When a 5-layer stack of WSe2 in AbA CaC BcB CaC AbA stacking (site letters run upward through the stack, cations lowercase and anions uppercase) is calculated with HSE06-D3(BJ) on r²SCAN+rVV10 geometries (remark: not checked against measurements), the potential step (top vacuum minus bottom vacuum) is 0.0 mV and the 2D polarization P_z (+z upward, normal to the layers) is 0.000 pC/m.